Calculated properties

When the (100) face of orthorhombic Ga5PAs4 (Imm2, No. 44) (6.0 Å thick film) is calculated with DFT-r2SCAN, the E_vac − E_VBM is 5.33 eV. When cubic AcOH (F-43m, No. 216) is calculated with B3LYP, the computed widest DOS gap near the Fermi level EF is 5.444 eV and the computed electronic gap between occupied and empty levels is 5.444 eV. We ran DFT-PBEsol on the (001) surface of Ti8C2N (C2/m) (9.0 Å film) and found that its work function Φ is 4.34 eV. We ran DFT-HSE06 on Al substituting for Ni (site 5 of 5) in Co3Ni5Cu2 (P3m1) (20% Al) (remark: doubtful: the cell isn't fully relaxed) and found that its mean density of states in a window of roughly ±0.4 eV centred on EF is 0.367 states/eV per atom, its electron spin polarization in an energy window around EF is -35.65 %, its total spin moment ms of the cell is 9.14 μB and its largest local spin magnetic moment μ_spin is 2.176 μB. When a neutral H interstitial in Sr2InAs2 (Cc) (30-atom cell, from the pure elements) is calculated with DFT-r2SCAN, the defect formation enthalpy ΔHf is -0.31 eV. We ran DFT-r2SCAN on the (10-11) face of hexagonal TaCo6Si6 (P6/mmm, No. 191) (3.6 Å thick film) and found that its mean density of states in a window of roughly ±0.2 eV centred on EF is 1.003 states/eV per atom. When tetragonal Sn2Si5C (I-4, No. 82) is calculated with DFT-PBEsol, the volume is 19.7 A^3/atom. We ran DFT-r2SCAN on a neutral Mg-on-In antisite in SrMg5In2 (Immm) (24-atom cell) and found that its mean density of states in a window of roughly ±0.4 eV centred on EF is 0.379 states/eV per atom. When Yb incorporated on the Ba sublattice (Yb_Ba) in hexagonal BaCrS3 (P63/mmc, No. 194) (dopant: Yb, 16.7%) is calculated with DFT-PBEsol, the mean density of states in a window of roughly ±0.4 eV centred on EF is 0.839 states/eV per atom, the electron spin polarization in an energy window around EF is 47.48 %, the total spin moment ms of the cell is 10.53 μB and the largest local spin magnetic moment μ_spin is 1.662 μB. We ran DFT-HSE06 on Zr incorporated on the vanadium sublattice (Zr_V) in V2AlC MAX phase (P63/mmc, No. 194) (1 out of 16) and found that its mean density of states in a window of roughly ±0.4 eV centred on EF is 0.394 states/eV per atom. When monoclinic V10Mo (C2/m, No. 12) is calculated with r²SCAN-L, the mean density of states in a window of roughly ±0.4 eV centred on EF is 1.514 states/eV per atom. When monoclinic TiSnSe4 (C2/m, No. 12) is calculated with TM (remark: doubtful: it includes the strain energy of another functional's geometry), the formation enthalpy is -0.73 eV/atom. When a neutral Cu-on-Pt antisite defect (Cu_Pt) (site 4 of 5) in triclinic Pt5Cu6 (P1, No. 1) (supercell of 33 atoms) is calculated with DFT-HSE06, the mean density of states in a window of roughly ±0.4 eV centred on EF is 0.378 states/eV per atom. When Li incorporated on the Sn sublattice (Li_Sn) in rutile SnO2 (P42/mnm, No. 136) (1 out of 8) is calculated with DFT-r2SCAN (remark: doubtful), the total spin moment ms of the cell is 3 μB and the largest local spin magnetic moment μ_spin is 0.408 μB. We ran DFT-HSE06 on Pb incorporated on the Al sublattice (Pb_Al) in D0c Pt3Al (1 out of 8) and found that its mean density of states in a window of roughly ±0.4 eV centred on EF is 0.415 states/eV per atom. We ran SG4 on orthorhombic NbRh (Pmma, No. 51) and found that its computed band gap Eg is 0.00 eV. In the lab, NbRh (phase not stated) shows a band gap of 0 eV (a metal, no gap). When the (10-11) face of rhombohedral Y4Pd2Ag (R-3m, No. 166) (12.6 Å thick film) is calculated with HISS, the mean density of states in a window of roughly ±0.2 eV centred on EF is 0.594 states/eV per atom. When the (001) surface of RhPt (P4/nmm) (7.7 Å film) is calculated with DFT-r2SCAN, the work function Φ is 5.53 eV. When a neutral Zn vacancy (V_Zn) in tetragonal MgAg5Zn2 (I4/mcm, No. 140) (supercell of 32 atoms) is calculated with r²SCAN+SOC, the mean density of states in a window of roughly ±0.4 eV centred on EF is 0.268 states/eV per atom. When a neutral interstitial F atom (F_i) in orthorhombic MgCd3Hg4Te8 (Pmm2, No. 25) (supercell of 32 atoms) is calculated with DFT (LDA), the computed electronic gap between occupied and empty levels is 0.000 eV. We ran DFT-r2SCAN on rhombohedral HgZnSSe (R3m, No. 160) and found that its a-axis lattice constant is 4.053 Å and its c is 20.46 Å. When the (010) face of monoclinic Ba2GaSnAs (P21/m, No. 11) (9.2 Å thick film) is calculated with PET-MAD-S 1.6 (machine-learned potential), the surface energy is 0.72 J m⁻². We ran optPBE-vdW on the (10-11) face of rhombohedral BaMg2Ag2Ga2 (R-3m, No. 166) (7.8 Å thick film) and found that its mean density of states in a window of roughly ±0.2 eV centred on EF is 0.559 states/eV per atom. When Pt substituting for Pd in SrMgPdAg (R3m) (1 in 8) is calculated with DFT-r2SCAN, the mean density of states in a window of roughly ±0.4 eV centred on EF is 0.357 states/eV per atom.